First-principles data

crystal; functional; remark; thermochemical threshold at 0 K [eV]
the gas-phase dissociative electron attachment e⁻ + Pd(OAc) → Pd⁻ + OAc; ωB97M-V//ωB97X-D3(BJ); not checked against measurements; 2.60
gas-phase ion-pair formation e⁻ + GaMe2(OMe) → GaMe(OMe)⁺ + CH3⁻ + e⁻; B2GP-PLYP-D3(BJ)//ωB97X-D3(BJ); not checked against measurements; 9.68